Computed values

compound & space group & system & method & interatomic distance d_Si–O from the defect Si, averaged over 3 adjacent O atoms [angstrom] \\
\hline
monoclinic HfO2 & P21/c & Nb on Hf's site next to Si on Hf's site, charge 0, C1 symmetry & PBEsol at r2SCAN's lattice & 1.681 \\
theta-Al$_{2}$O$_{3}$ & - & vacancy-Si pair (V$_{\mathrm{O}}$–Si$_{\mathrm{Al}}$), charge 0, at a 3-fold site of O, C1 symmetry & HSE06 at r2SCAN's lattice & 1.724 \\